Formula	Symmetry	Functional	Resistivity times mean free path along worst axis [×10⁻¹⁶ Ω m²]
LaAs3	C2/m	DFT (r2SCAN)	126
ordered W0.5Mo0.5	Cmme	DFT (r2SCAN)	8.82
Rh1 Zn4 Zr5	P4/mmm	DFT (r2SCAN)	41.3
Ge3 Pd1 Pt4 Sr2	P-4m2	DFT (r2SCAN)	26.6